SG4 gives the (100) surface of Nb2S (C2/m) (20.4 Å film) a D(E) averaged from about 0.2 eV below to about 0.2 eV above E_F of 0.584 states/eV per atom.
mBEEF gives the (100) surface of Ta3Pd (Cmmm) (3.4 Å film) a D(E) averaged from about 0.2 eV below to about 0.2 eV above E_F of 1.083 states/eV per atom.
hybrid DFT (HSE06) gives the tetragonal Ti2Ag5(110) surface (I4/mmm) (slab thickness = 10.2 Å) a D(E) averaged from about 0.2 eV below to about 0.2 eV above E_F of 0.505 states/eV per atom.
SCAN+rVV10 gives a 2D form of hexagonal Ni2AsSe2 (P6_3/mmc) (thickness of 2 layers) a D(E) averaged from about 0.2 eV below to about 0.2 eV above E_F of 0.468 states/eV per atom.
WC gives Ca4Mg (P-421c) a D(E) averaged from about 0.2 eV below to about 0.2 eV above E_F of 1.143 states/eV per atom.
hybrid DFT (HSE06) gives the monoclinic Pt2Au3Ag2(100) surface (C2/m) (slab thickness = 9.5 Å) a D(E) averaged from about 0.2 eV below to about 0.2 eV above E_F of 0.281 states/eV per atom.
vdW-DF3-opt2 predicts that the tetragonal Ca5Ga(110) surface (P4/mmm) (slab thickness = 5.3 Å) has a D(E) averaged from about 0.2 eV below to about 0.2 eV above E_F of 1.111 states/eV per atom.
DFT (r2SCAN) gives the orthorhombic Ni3Al2(100) surface (Fdd2) (slab thickness = 8.4 Å) a D(E) averaged from about 0.2 eV below to about 0.2 eV above E_F of 0.646 states/eV per atom.
DFT (r2SCAN) gives the tetragonal YCo2Ge2(100) surface (P4/nmm) (slab thickness = 4.0 Å) (remark: doubtful) a D(E) averaged from about 0.2 eV below to about 0.2 eV above E_F of 0.868 states/eV per atom.
TASK predicts that tetragonal Ru2Ir3Zn (P4/mmm) has a D(E) averaged from about 0.2 eV below to about 0.2 eV above E_F of 0.660 states/eV per atom.
DFT (PBEsol) predicts that the (10-10) surface of MgNi4Ga3 (R-3m) (4.7 Å film) (remark: doubtful: the cells may differ in a second way, such as a distortion that only some of them made, so their differences needn't come from the stated change) has a D(E) averaged from about 0.2 eV below to about 0.2 eV above E_F of 0.619 states/eV per atom.
WC gives the tetragonal CaRhGeSi2(100) surface (I4mm) (slab thickness = 8.3 Å) (remark: doubtful) a D(E) averaged from about 0.2 eV below to about 0.2 eV above E_F of 0.515 states/eV per atom.
hybrid DFT (HSE06) predicts that the tetragonal Ca5PdAg4(110) surface (P4/mmm) (slab thickness = 5.1 Å) has a D(E) averaged from about 0.2 eV below to about 0.2 eV above E_F of 0.438 states/eV per atom.
SG4 predicts that a (110)-oriented film of Y3Pt2Ni (≈12-Å-thick layer, film plane {110} in the underlying cubic frame, outermost Pt exchanged for Au) (remark: doubtful) has a D(E) averaged from about 0.2 eV below to about 0.2 eV above E_F of 0.590 states/eV per atom.
GAM gives the tetragonal HgGeSb2(110) surface (I-42d) (slab thickness = 6.7 Å) a D(E) averaged from about 0.2 eV below to about 0.2 eV above E_F of 0.276 states/eV per atom.
DFT (r2SCAN) predicts that the orthorhombic Sc2Pd2Ge3(110) surface (Cmcm) (slab thickness = 7.8 Å) has a D(E) averaged from about 0.2 eV below to about 0.2 eV above E_F of 0.562 states/eV per atom.
DFT (PBEsol) predicts that the hexagonal Y3CuGa2Al3(10-10) surface (P-62m) (slab thickness = 6.0 Å) has a D(E) averaged from about 0.2 eV below to about 0.2 eV above E_F of 0.818 states/eV per atom.
DFT (PBEsol) gives a (110) film of Zr4NbPd3 (about 7 Å thick, with Ni for the outermost Pd) a D(E) averaged from about 0.2 eV below to about 0.2 eV above E_F of 1.430 states/eV per atom.
DFT (LDA) gives the CsCl-type LaTl(110) surface (slab thickness = 11.1 Å) a D(E) averaged from about 0.2 eV below to about 0.2 eV above E_F of 0.955 states/eV per atom.
DFT (PBEsol) predicts that the monoclinic TiMoSi4(001) surface (C2/m) (slab thickness = 7.1 Å) has a D(E) averaged from about 0.2 eV below to about 0.2 eV above E_F of 0.548 states/eV per atom.
r²SCAN+D3(BJ) gives the (110) surface of ZrGe (Pnma) (3.4 Å film) a D(E) averaged from about 0.2 eV below to about 0.2 eV above E_F of 0.758 states/eV per atom.
hybrid DFT (HSE06) gives the trigonal BaYZn2Ge2(11-20) surface (P-3m1) (slab thickness = 4.2 Å) a D(E) averaged from about 0.2 eV below to about 0.2 eV above E_F of 0.638 states/eV per atom.
DFT (r2SCAN) predicts that tetragonal NdCoSi3 (I4mm) has a D(E) averaged from about 0.2 eV below to about 0.2 eV above E_F of 0.980 states/eV per atom, a spin polarization near E_F of 70.47 % and a largest single-site spin moment (m_max) of 2.846 Bohr magnetons.
hybrid DFT (HSE06) predicts that the (110) surface of V3PN (Cmcm) (5.9 Å film) has a D(E) averaged from about 0.2 eV below to about 0.2 eV above E_F of 0.496 states/eV per atom.